First-principles data

SiGe in P-6m2, (11-20) surface, 9.8 Å film, hydrogen-capped | PET-MAD-S 1.6 (machine-learned potential) | surface energy γ relative to the bulk crystal and gas-phase H2: 0.337 J m⁻²
4H-Ge in P63/mmc, (0001) surface, 19.7 Å film, hydrogen-capped | PET-MAD-S 1.6+D3(BJ) (machine-learned potential) | surface energy γ relative to the bulk crystal and gas-phase H2: 0.451 J m⁻²
4H-carborundum in P6_3mc, hexagonal, (10-10) facet, H-passivated thin film, t = 10.7 Å | PET-OMat-S (machine-learned potential) | surface energy γ relative to the bulk crystal and gas-phase H2: -0.164 J m⁻²
elemental silicon in C2/m, monoclinic, (001) facet, H-passivated thin film, t = 11.1 Å | r2SCAN (remark: doubtful: it includes the strain energy of another functional's geometry) | surface energy γ relative to the bulk crystal and gas-phase H2: -0.037 J m⁻²
SnGe in F-43m, (110) surface, 8.6 Å film, hydrogen-capped | PBE (remark: doubtful: it includes the strain energy of another functional's geometry) | surface energy γ relative to the bulk crystal and gas-phase H2: 0.334 J m⁻²